Computed values

- TaW3Se8 [No. 187], uniaxial strain ε = +1% along [11-20]: DFT-LDA DOS within ~0.4 eV of E_F 0.202 states/eV per atom
- Pd3In2Sn3 [R-3m], at 20 GPa: optB88-vdW DOS within ~0.2 eV of E_F 0.352 states/eV per atom
- VMoNi8 [No. 83]: SevenNet-0 (machine-learned potential) atomic volume 11.3 Å³ per atom
- IrTeF [No. 156]: rev-vdW-DF2 hole effective mass (harmonic mean over directions) 0.328 m0, VRH shear modulus G 26.81 GPa, VRH Young's modulus 70.01 GPa, C11 153.0 GPa, C12 61.70 GPa
- Ti2NbCrC3 [No. 8]: DFT (PBEsol) average distance from the Cr site to its 4 nearest neighbors 1.994 Å
- FeAu [R-3m], no spin: DFT (PBEsol) lattice constant a 2.719 Å, lattice constant c 12.83 Å, density ρ 15.34 g cm⁻³, average nearest-neighbor distance 2.653 Å
- Sn4Ge3Si3 [No. 44], -1.5% equibiaxial strain in (001): DFT (r2SCAN) strain energy per atom 4.512 meV/atom, direction-averaged in-plane stress σ_ip (positive for tension) -1.761 GPa
- ZnGa3AsTe4 [No. 1]: DFT (r2SCAN) calculated min. direct gap 1.085 eV